gas-phase dissociation Sn(OtBu)3⁻ → Sn(OtBu)2 + OtBu⁻
functional: ωB97M-V//ωB97X-D3(BJ)
remark: not checked against measurements
fragmentation energy at 0 K: 2.70 eV